Calculations on InAl3PSb3 [R3m] with PET-OMAD-S (machine-learned potential) yield an incompressibility of 53 GPa.

Calculations on RbMgCrCl$_{6}$ [P312] (FM state) with PBEsol yield a total magnetic moment per atom of 0.33 μB/atom.

Calculations on In2GeSTe2 [P3m1] with r²SCAN yield a volume of 27.4 Å3/atom.

With LDA, we obtain for AlSbSe [P2$_{1}$/m] an effective mass of electrons of 0.60 mₑ.

Calculations on IrCo$_{5}$Ni$_{4}$ [P3m1] (at a pressure of 2.5 GPa) with PBEsol yield a D(E) averaged from about 0.2 eV below to about 0.2 eV above E$_{F}$ of 1.155 states/eV per atom, a spin polarization near the Fermi level of -48.96 % and a maximum local spin moment of 1.686 μ_B.

Calculations on Nb$_{2}$MoIr [P4/mmm] with LDA yield a calculated E$_{g}$ of 0.00 eV.

With PBEsol, we obtain for LiSmS2 [Fd-3m] a D(E) averaged from about 0.4 eV below to about 0.4 eV above E$_{F}$ of 1.872 states/eV per atom, a spin polarization near the Fermi level of 99.70 %, a maximum local spin moment of 5.213 μ_B and a ΔE vs. R$\bar{3}$m order of 14.06 meV atom⁻¹.

Calculations on antifluorite Mg$_{2}$C (-2% uniaxial strain parallel to [111]) with GLLB-SC yield a calculated lowest direct bandgap of 2.456 eV.

With MGGAC, we obtain for Na$_{2}$ZnBr$_{4}$ [Cmmm] (+1% (001) biaxial strain) (remark: doubtful) a m$_{h}$* (harmonic average over directions) of 1.327 mₑ.

With SevenNet-l3i5 (machine-learned potential), we obtain for LiAg$_{4}$ [Immm] a min. optical phonon freq. at Γ (imag. as negative) of 42.69 cm⁻¹.

Calculations on SnGe$_{12}$Pb$_{3}$ [Pm] with PBEsol yield a D(E) averaged from about 0.4 eV below to about 0.4 eV above E$_{F}$ of 0.114 states/eV per atom.

Calculations on Pt2CoSi [Fmmm] with r²SCAN yield a D(E) averaged from about 0.2 eV below to about 0.2 eV above E$_{F}$ of 0.433 states/eV per atom, a spin polarization near the Fermi level of -32.11 % and a maximum local spin moment of 1.610 μ_B.

With r²SCAN, we obtain for Sn5SSe3Te [I4mm] (on the lattice of Pb5SSe3Te) a calculated lowest direct bandgap of 0.412 eV.

With PBEsol, we obtain for YIrGe$_{2}$ [Cmcm] a volume of 19.0 Å3/atom.

With PBEsol, we obtain for VHf2NbO8 [Cmm2] a volume of 11.6 Å3/atom.

Calculations on PbGaBO$_{4}$ [Pnma] with PBEsol yield an effective mass of electrons of 0.69 mₑ.

With WC, we obtain for CsRbSb2O5 [P1] (remark: doubtful) a m$_{h}$* (harmonic average over directions) of 4.088 mₑ.

With CHGNet 0.3.0 (machine-learned potential), we obtain for W$_{4}$BC [P2/c] (-1.5% (100) biaxial strain) a strain-induced change in total energy of 2.934 meV atom⁻¹ and an average in-plane stress (σ$_{xx}$ + σ$_{yy}$)/2 (tensile > 0) of -2.483 GPa.

With HSE06, we obtain for ZnSnCl$_{6}$ [R$\bar{3}$] (+1.5% (0001) biaxial strain) an out-of-plane strain normal to (0001) of -0.852 %.

Calculations on In5NPSb3 [Cm] with SevenNet-l3i5 (machine-learned potential) (remark: without LO-TO splitting) yield a highest Γ-point phonon frequency of 366 cm⁻¹.

With PBEsol, we obtain for Ga$_{2}$In$_{4}$P$_{5}$As [P3m1] a volume of 24.1 Å3/atom.

Calculations on LaInH6 [R-3m] with optB86b-vdW yield a formation enthalpy of 0.00 eV per atom.

With TASK, we obtain for KTP-type RbTiPO$_{5}$ (at a pressure of 10 GPa) (remark: doubtful) a m$_{h}$* (harmonic average over directions) of 1.740 mₑ.

With rVV10, we obtain for C$_{8}$H$_{2}$F$_{4}$Se$_{4}$ [C2/m] (at a pressure of 4.5 GPa) a calculated lowest direct bandgap of 1.020 eV.

With PBEsol, we obtain for NbCr6Mo [P4/mmm] (+2.25% shear strain between [100] and [001]) a D(E) averaged from about 0.2 eV below to about 0.2 eV above E$_{F}$ of 0.554 states/eV per atom, a strain-induced change in total energy of 1.824 meV atom⁻¹ and a shear stress of 2.092 GPa.

With HSE06, we obtain for RbLiCuAs [P2$_{1}$/m] (+3% (001) biaxial strain) a maximum first-shell Rb–neighbour separation r$_{max}$ of 4.430 Å and an out-of-plane strain normal to (001) of -2.818 %.

Calculations on Pt$_{8}$GaGe$_{2}$ [Immm] with PBEsol yield a calculated E$_{g}$ of 0.00 eV.

Calculations on LaNiO6Cl [P312] with mBEEF (remark: not the ground state) yield a formation enthalpy of -1.06 eV per atom.

With PBEsol, we obtain for L12 Mn$_{3}$Ge [Pm$\bar{3}$m] (+1.6% (111) biaxial strain) a calculated E$_{g}$ of 0.00 eV. In experiments on unstrained Mn3Ge (phase not stated), the band gap is 0 eV (a metal, no gap).

Calculations on Ta$_{2}$Pd$_{4}$Cu$_{3}$ [C2/m] with PET-OMat-S (machine-learned potential) yield a min. optical phonon freq. at Γ (imag. as negative) of 68.74 cm⁻¹.

Calculations on Nb$_{6}$MoPd [Pmmm] with r²SCAN yield a D(E) averaged from about 0.4 eV below to about 0.4 eV above E$_{F}$ of 0.796 states/eV per atom and a ΔE vs. I4/mmm order of -25.77 meV atom⁻¹.

Calculations on IrNi$_{6}$Au [P4/mmm] with PBEsol yield a D(E) averaged from about 0.2 eV below to about 0.2 eV above E$_{F}$ of 1.687 states/eV per atom, a spin polarization near the Fermi level of -23.72 %, a maximum local spin moment of 0.496 μ_B, a magnetocrystalline anisotropy energy E$_{MCA}$ (positive favors an easy axis) of 0.426 meV atom⁻¹, an E$_{MCA}$/V (easy axis positive) of 5.838 MJ/m³ and an orbital magnetic moment μ$_{L}$ of the most magnetic species of 0.017 μ_B.